{"compound": "NaCa2N", "space_group": "P6_3/mmc, #194", "method": "DFT-PBEsol", "room-temperature resistivity [uOhm cm]": 8.9}